Within r²SCAN, Nb at the Σ7 (0001) twist boundary in hexagonal close-packed Ru (one solute per 1.33 nm² of GB, occupying the most loosely packed Ru site) (remark: this method missed its lab check) is found to have a segregation energy from substitutional solution in bulk ruthenium (negative when the solute is bound) of -0.32 eV.
Within r²SCAN, Cl dopant at the coincident-lattice interphase boundary between Ru(0001) and body-centred cubic Ta(110) (substitution at the Ru site under greatest compression, one solute per 0.76 nm², 6:5 surface-cell ratio, relative rotation 19.5°, Ta under 0.2% and -1.8% strain) (remark: not checked against measurements; an idealized interface, with no sites tried inside the Ta) is found to have a segregation energy from substitutional solution in bulk ruthenium (negative when the solute is bound) of -0.21 eV.